r²SCAN predicts that Cu2CdGeSe2S2 (space group C2) has an rms atomic displacement of copper per Cartesian direction at 298 K of 0.133 angstrom, an rms atomic displacement of cadmium per Cartesian direction at 298 K of 0.125 angstrom, an rms atomic displacement of germanium per Cartesian direction at 298 K of 0.091 angstrom, an rms atomic displacement of selenium per Cartesian direction at 298 K of 0.101 angstrom and an rms atomic displacement of sulfur per Cartesian direction at 298 K of 0.100 angstrom.

r²SCAN predicts that hexagonal SnCuCe (space group P6_3/mmc, #194) has an interband imaginary permittivity ε″ at 0.5 eV of 13, an interband imaginary permittivity ε″ at 0.75 eV of 13, an interband imaginary permittivity ε″ at 1 eV of 40, an interband imaginary permittivity ε″ at 1.25 eV of 32, an interband imaginary permittivity ε″ at 1.5 eV of 27 and an interband imaginary permittivity ε″ at 2 eV of 14.

HSE06+SOC gives holes in K2ZnCr4O14·2H2O (space group P-1) (remark: The holes are so heavy that they may hop rather than move in bands, which the calculation assumes) a maximum power factor divided by relaxation time at 300 K of 4.7 ×10¹⁰ W/(m K² s), a maximum power factor divided by relaxation time at 600 K of 6.3 ×10¹⁰ W/(m K² s) and a maximum power factor divided by relaxation time at 900 K of 6.4 ×10¹⁰ W/(m K² s).

HSE06+SOC gives hole transport in monoclinic Sn3Sr2O8 (space group C2/m, #12) a 900 K Seebeck coefficient when doped to 1e+18 carriers per cubic centimeter of 842 μV K⁻¹, a 900 K Seebeck coefficient when doped to 1e+19 carriers per cubic centimeter of 644 μV K⁻¹, a 900 K Seebeck coefficient when doped to 1e+20 carriers per cubic centimeter of 446 μV K⁻¹ and a 900 K Seebeck coefficient when doped to 1e+21 carriers per cubic centimeter of 250 μV K⁻¹.

r2SCAN with HSE06 band edges gives Nb on Sc's site in ScNbO4 (space group Pnc2) (in the growth that favours it most) a midgap formation energy of -2.48 eV.

r²SCAN predicts that the 197Au Mössbauer parameters of hexagonal GaAuCr4C2 (space group P-6m2, #187) has a ΔEQ(Au) of -2.00 mm/s, an EFG Vzz (Au) of -18.9 ×10²¹ V/m² and a gold electric field gradient (EFG) asymmetry parameter of 0.00.

r²SCAN gives monoclinic BaZn2P2O8 (space group P2_1/c, #14) (at 300 K) a median MFP of heat-carrying phonons of 26 nm and a median τph (heat carriers) of 12 ps.

r2SCAN with HSE06 band edges predicts that interstitial B in PKU-5 (Al4B6O15) (remark: further charges may be stable) has an ε(-/2-) − Ev of 6.97 eV, an Ec − ε(-/2-) of 0.79 eV, an ε(2-/3-) − Ev of 7.21 eV and an Ec − ε(2-/3-) of 0.55 eV.